* BeOsPb (I4mm): TM enthalpy of formation 0.37 eV atom⁻¹